When the Lu-Ag-Al compound LuAgAl [No. 62] is calculated with r2SCAN meta-GGA, the density is 8.45 g/cm³, the energy above competing phases is 28 meV/atom, the cohesive energy is 4.00 eV/atom and the states at Fermi level is 0.44 per eV per atom.
We ran r2SCAN meta-GGA on the Fe-Ni-Pt compound Fe$_{2}$NiPt$_{2}$ [No. 12] and found that its density is 13.95 g/cm³, its energy above competing phases is 57 meV/atom, its cohesive energy is 5.31 eV/atom and its states at Fermi level is 0.64 per eV per atom.